| compound | space group | system | functional | remark | result |
|---|---|---|---|---|---|
| monoclinic HfO2 | - | complex of a N-on-O substitution and a C-on-O substitution (N(O)–C(O)), charge +2, spin 1/2, on the O site with 3 Hf at a mean 2.08 Å and the O site with 3 Hf at a mean 2.08 Å, about C1 symmetry, nucleus: O with 4 Hf at 2.12 to 2.25 Å, 2.59 Å from the atom with the most spin | HSE06 | - | isotropic ¹⁷O hyperfine coupling a -12.9 MHz; axial ¹⁷O hyperfine coupling b (A∥ = a + 2b) -2.83 MHz; quadrupole coupling eQVzz/h of ¹⁷O -0.93 MHz; field-gradient asymmetry η 0.12; net spin on the atom (in its Voronoi cell) 0.022 electrons; net s spin on the atom (in its PAW sphere) 0.001 electrons |
| low quartz (SiO2) | - | interstitial Li (Li(i)), charge 0, spin 1/2, about C1 symmetry, nucleus: O with 2 Si at 1.62 to 1.71 Å, 1.71 Å from the atom with the most spin | PBEsol on HSE06 geometries | this charge is never the stable one; its structure isn't quite that of the measured centre | isotropic ¹⁷O hyperfine coupling a -108 MHz; axial ¹⁷O hyperfine coupling b (A∥ = a + 2b) -20.7 MHz; quadrupole coupling eQVzz/h of ¹⁷O -3.64 MHz; net spin on the atom (in its Voronoi cell) 0.138 electrons |
| alpha-Al2O3 | R-3c, rhombohedral | As-on-Al substitution (As(Al)), charge -3, spin 1/2, about C1 symmetry, nucleus: O with 3 Al at 1.81 to 1.85 Å and 1 As at 1.99 Å, 1.99 Å from the atom with the most spin | r²SCAN on HSE06 geometries | this charge is never the stable one; in a test radical the isotropic part was over 25% off the all-electron value | isotropic ¹⁷O hyperfine coupling a -57.4 MHz; axial ¹⁷O hyperfine coupling b (A∥ = a + 2b) -11.0 MHz |
| monoclinic ZrO2 | P21/c, monoclinic | zirconium–oxygen divacancy (V(Zr)–V(O)), charge -1, spin 1/2, on the O site with 3 Zr at a mean 2.09 Å, about C1 symmetry, nucleus: O with 3 Zr at 2.06 to 2.17 Å, 2.6 Å from the atom with the most spin | PBEsol on HSE06 geometries | this charge is never the stable one | isotropic ¹⁷O hyperfine coupling a -8.30 MHz; axial ¹⁷O hyperfine coupling b (A∥ = a + 2b) -11.4 MHz; quadrupole coupling eQVzz/h of ¹⁷O 0.92 MHz; net spin on the atom (in its Voronoi cell) 0.071 electrons |
| ZnGaInO4 | P2/m, monoclinic | complex of a native O interstitial and a Sn-on-Ga substitution (O(i)–Sn(Ga)), Ga and Zn ordered in rows, charge 0, spin 1/2, about C1 symmetry, nucleus: O with 2 Zn at 1.98 Å, 1 O at 2.14 Å, 1 Ga at 2.21 Å and 1 Sn at 2.21 Å, part of the defect, 2.14 Å from the atom with the most spin | HSE06 | this charge is never the stable one | isotropic ¹⁷O hyperfine coupling a -66.3 MHz; axial ¹⁷O hyperfine coupling b (A∥ = a + 2b) -63.4 MHz; quadrupole coupling eQVzz/h of ¹⁷O -5.78 MHz; field-gradient asymmetry η 0.68; net spin on the atom (in its Voronoi cell) 0.388 electrons; net s spin on the atom (in its PAW sphere) 0.011 electrons |